Compound	Space group	Functional	net magnetization [Bohr magnetons per atom]
thallium zinc fluoride Tl₂ZnF₄	I4/mmm	r2SCAN meta-GGA	0.00
titanium boride Ti₂B	I4/mcm	DFT (PBE)	0.00
actinium tin nitride AcSnN	P2₁/c	r²SCAN+rVV10	0.00
Lu2NiGa3	Cm	r2SCAN meta-GGA	0.00